Computed values

Task: estimate the harmonic transition-state theory on rev-vdW-DF2 result for the reaction Al(CH2CHCH2)I* → AlI* + CH2CHCH2* on Al/Ni-terminated NiAl(110) (remark: this method missed its lab check on barriers; the saddle has no imaginary mode on a rigid slab).
Answer: log₁₀ of the forward rate constant kf (s⁻¹) at 200 °C 7.5, log₁₀ of the forward rate constant kf (s⁻¹) at 300 °C 8.2, log₁₀ of the forward rate constant kf (s⁻¹) at 400 °C 8.7 and log10 of the reverse reaction rate per site in s⁻¹ at unit coverages and 300 °C 10.9

Task: estimate the HISS result for an O vacancy in amorphous In-Ga-Zn oxide (In:Ga:Zn = 3:1:2) (168-atom sample no. 1, Fermi level at the conduction band minimum, against ½O2) (remark: a learned potential made the glass; not checked against measurements; corrected for the glass's own relaxation).
Answer: ΔEf(min) + ΔEm(long-range) for charge state +2 3.53 eV

Q: What does rev-vdW-DF2 give for the reaction CH2CCHC* → CHCCHC* + H* on Ir(111)?
A: The C-H bond length in the transition state (breaking bond) is 1.38 angstrom, the magnitude of the imaginary vibrational wavenumber at the saddle point, slab kept rigid is 615 cm^-1, the net Bader charge of the adsorbate at the transition state is -0.53 e and the change in forward activation energy on including zero-point energy is -0.15 eV.

Task: estimate the r2SCAN+rVV10 result for Gd–Sc co-doped polar o-phase ZrO2 (Pca2_1) with Gd on 3.12% and Sc on 3.12% of cation sites, compensated by vacancies on 1.56% of O sites (stress-free, one quasi-random Zr30GdScO63 cell).
Answer: V/N_cation 34.16 Å^3 and average anion off-centring along the polar direction, relative to the fluorite sites 0.272 angstrom

Task: estimate the r2SCAN result for GaAs (F-43m) with C on 1.56% of the As sites (3.4×10²⁰ cm⁻³) (periodic array of neutral dopants, at the undoped r2SCAN lattice, no spin-orbit coupling) (remark: the same calculation in HSE06 missed its lab check).
Answer: calculated energy gap change of the dopant-free host with an equal number of holes in a homogeneous neutralizing background 0.003 eV, increase in the absorption threshold energy on adding the same number of holes to the undoped host in jellium 0.287 eV, hole effective mass from the plasma frequency (undoped host in jellium, same p) 0.397 m0 and unscreened plasma energy of the pristine host with as many holes and a uniform compensating background charge 1.09 eV

Task: estimate the PBEsol on r2SCAN+rVV10 geometries result for Al in place of Zn at the 180° domain wall on (10-10) in wurtzite ZnO (the zigzag inversion boundary IDB*, charge +1, one defect per 101 Å² of wall, wall moving held flat) (remark: not checked against measurements).
Answer: activation energy for motion of an equal area of pristine domain wall 1.460 eV

Task: estimate the HSE06 on r2SCAN+rVV10 geometries result for C-alloyed polar Pca2₁ HfO2 with C on 3.12% of cation sites (stress-free, one quasi-random Hf31CO64 cell, uniform polarization reversal through the tetragonal structure) (remark: the tetragonal structure is distorted).
Answer: calculated energy band gap (at the transition state) 6.1 eV

Task: estimate the HSE06 ΔSCF on r2SCAN+rVV10 geometries result for a surface Hf atom (bonded to 6 O, and to Cl of the adsorbate; 1.6 Å below the adsorbate-free surface's top heavy atom; one of 2 alike) beside intact adsorbed AlCl3 on hydroxylated monoclinic HfO2(-111), with 2.3 terminal OH and 2.3 bridging OH per nm² (coverage 0.76 per nm²) (remark: its lab check passed, but had no case like this; less sure for a transition metal in a compound).
Answer: XPS chemical shift of Hf 4f7/2 from the substrate component 0.24 eV

Task: estimate the r2SCAN+rVV10 result for a free-standing (0001) film of 4 cation layers cut from hexagonal (P-3m1) La2O3 (indexed on a 3.9 × 3.9 × 6.1 Å cell, 2×2 cell, with 3 H2O taken up on each face per 53 Å² cell) (remark: not checked against measurements; the film left that phase as it relaxed, and what it became depends on the search; the phase may yet survive in DFT).
Answer: distance between cation planes 1 and 2, counting inward from the surface (average of top and bottom faces) 3.393 angstrom and distance between cation planes 2 and 3, counting inward from the surface (average of top and bottom faces) 3.138 angstrom

Task: estimate the scalar-relativistic r2SCAN result for a free pair of neutral argon and xenon atoms (lowest electronic state found, spin-unrestricted).
Answer: S² expectation value at an internuclear distance of 2 Å 0.00, S² expectation value at an internuclear distance of 2.2 Å 0.00, S² expectation value at an internuclear distance of 2.4 Å 0.00, S² expectation value at an internuclear distance of 2.6 Å 0.00, S² expectation value at an internuclear distance of 2.8 Å 0.00 and S² expectation value at an internuclear distance of 3 Å 0.00

Task: estimate the r2SCAN result for a Si dangling bond (backed by two Si and one Ge, a model of the Pb1 centre) near the interface of SiO2 on pseudomorphic Si0.75Ge0.25(001) with the in-plane lattice constant of Si (1.0 Å into the Si0.75Ge0.25 from interface 1, total charge -1, reaction: Si-H + H in a bond of the channel → bare Si + H2) (remark: one path at one site in one model; the bonds that change differ from those named; the same calculation in HSE06 missed its lab check).
Answer: energy of the transition state relative to the neutral dangling bond alone, H2 in the gas and an electron at the conduction edge of Si0.75Ge0.25 1.12 eV

Task: estimate the r2SCAN-D4//ωB97X-D3(BJ) result for the gas-phase ion-pair formation e⁻ + Fe(PF3)3 → Fe(PF3)2⁺ + PF3⁻ + e⁻ (remark: not checked against measurements).
Answer: thermochemical onset at 0 K 8.72 eV

Q: What does r2SCAN give for vacancy-mediated carbon diffusion on the oxygen sublattice in alpha-Al2O3 in No. 167 (path: the lowest for long-range travel, charge 0) (remark: a rival form or path lies close; not checked against measurements)?
A: The lowest principal value of the elastic dipole difference, saddle point minus orientation-averaged ground state (positive = expansive) is -15.4 eV, the middle principal value of the elastic dipole difference between the transition state and the orientational average of the ground state, positive for expansion is 8.9 eV and the largest principal value of the saddle-point elastic dipole tensor relative to the orientationally averaged ground-state dipole tensor (positive for lattice expansion) is 27.9 eV.

Task: estimate the r2SCAN result for Cl_Sc substitutional defect at the coincidence-site interface of Al3Sc(111) and TiN(111), the latter N-terminated (one solute atom per 0.87 nm², matched at 1:4 surface cells, rotated by 0°, TiN strained by -3.4% and -3.4%) (remark: not checked against measurements; an idealized interface, with no sites tried inside the TiN; the conductor would break within itself first).
Answer: E_seg^FS, substitutional solute from bulk Al3Sc to the Al3Sc fracture surface (negative = bound) -3.27 eV

Q: What does ωB97M-V//ωB97X-D3(BJ) give for gaseous ZnMe (name: methylzinc)?
A: The proportion of Zn 4s character in the vertically ionised molecular orbital is 53 %, the proportion of C 2p character in the vertically ionised molecular orbital is 28 %, the proportion of C 2s character in the vertically ionised molecular orbital is 5 %, the weight of the vertical-ionisation hole orbital outside the span of the occupied free-atom shells is 13 % and the √⟨r²⟩ of the orbital emptied upon vertical ionization is 1.9 angstrom.

Task: estimate the r2SCAN result for tetragonal Ba3Ir4Ge16 in No. 139 (r2SCAN structure).
Answer: product of bulk resistivity and electron mean free path for current along a, with constant mean free path 21.9 ×10⁻¹⁶ Ω m², ρλ along the c axis at constant λ 31.3 ×10⁻¹⁶ Ω m² and ρ0λ from the directionally averaged conductivity in the constant-mean-free-path approximation 24.4 ×10⁻¹⁶ Ω m²

Q: What does B3LYP-D4/C-PCM with no outer waters give for [B(C2H4NO2)(OH)3]- in aqueous media (tetrahedral, singlet, ligand bound by 1 amine N; ligand, in any protonation state: glycinate)?
A: The B–N coordination bond length for the ligand's amine group is 1.688 angstrom, the shortest B–O(hydroxo) bond distance is 1.438 angstrom and the d_max(B–OH) is 1.454 angstrom.

Q: What does HSE06 (partly with r2SCAN force constants) + T-matrix and Boltzmann transport give for the point defect In_Si in β-Si3N4 in No. 176 (charge -3, In relaxed off the site, like an interstitial beside a vacancy, no free-carrier scattering, 1e20 defects/cm³) (remark: the same calculation in r2SCAN missed its lab check on dopants that give free carriers; the defect's scattering is probably a little low; this method makes the pure crystal's conductivity far too high)?
A: The 300 K lattice thermal conductivity k⊥c is 49.1 W/m·K and the lattice contribution to the thermal conductivity in the c direction at 300 K is 79.4 W/m·K.

Task: estimate the PBE0-D3(BJ) result for gaseous SnCl3(dmae) (dmae: 2-dimethylaminoethoxo).
Answer: shortest centre–ligand Sn–Cl bond length 2.328 angstrom, maximum centre–ligand Sn–Cl bond distance 2.345 angstrom, d(Sn-O), centre to ligand 1.973 angstrom, d(Sn-N), centre to ligand 2.382 angstrom, intrinsic atomic orbital charge on the central Sn 1.39 e and Q_Bader of the central Sn 2.19 e

Task: estimate the scalar-relativistic r2SCAN result for a free pair of neutral phosphorus and bismuth atoms (lowest electronic state found, relative to the separate atoms) (remark: not checked against measurements; lacks spin-orbit coupling, which matters here).
Answer: E_int at R = 1.6 Å 10.69 eV, E_int at R = 1.8 Å 1.894 eV, E_int at R = 2 Å -1.821 eV and E_int at R = 2.2 Å -2.966 eV

Task: estimate the PBEsol result for the [1-10]-oriented step edge on the (110) face of WSi2 (C11b structure, unreconstructed, one layer high, from the vicinal (3 3 -2) surface with terraces 11.7 Å wide, third lowest-energy edge termination in PBEsol at midway chemical potentials, whose least coordinated atom is W with 5 neighbours, with 1 fewer Si atom per period than the crystal and its terraces would have, mean over the W atoms with 8 neighbours within 3.13 Å).
Answer: outward displacement from the bulk position normal to the vicinal surface -0.13 angstrom, average bond length change relative to bulk -1.2 % and centroid of the occupied d-projected DOS with respect to EF -2.37 eV

Task: estimate the optB88-vdW//rev-vdW-DF2 result for adsorbed CuCl on the aluminum-terminated (001) surface of θ-phase CuAl2 already carrying 3.4 CH3CH(CH2)CH3 per square nanometer (1.46 nm² cell) (remark: the same calculation in rev-vdW-DF2 missed its lab check on clean surfaces; the surface itself rearranges).
Answer: adsorption energy (negative values indicate binding) -3.30 eV

Task: estimate the HSE06 result for the point defect Ti_i in hexagonal BN (with the pure elements as reservoirs) (remark: a lower state may be missing; a hybrid suits this metal reservoir poorly; not checked against measurements).
Answer: formation energy with the Fermi level at midgap 2.33 eV, lowest-formation-energy charge state at midgap 1 e, E_form at the VBM (q = +2) -2.04 eV, E_form at the VBM (q = +1) -0.42 eV, E_form at the VBM (q = 0) 3.53 eV and E_form at the VBM (q = -1) 8.33 eV

Task: estimate the transition-state theory on RPBE result for a single Mo atom adsorbed on Co(0001) at a biaxial strain of −3% (remark: not checked against measurements).
Answer: Γ_hop per path in the easiest direction at 25 °C 9e+07 s⁻¹, Γ_hop per path in the easiest direction at 100 °C 7.3e+08 s⁻¹, Γ_hop per path in the easiest direction at 250 °C 8e+09 s⁻¹ and Γ_hop per path in the easiest direction at 400 °C 3e+10 s⁻¹